When strontium lead hafnium oxide (SrPbHf2O6) in Imm2 is calculated with hybrid DFT (HSE06), the volume per atom is 14 Å³ per atom.
We ran hybrid DFT (HSE06) on NaLi2AgSe2 in Ibam and found that its volume per atom is 22 Å³ per atom.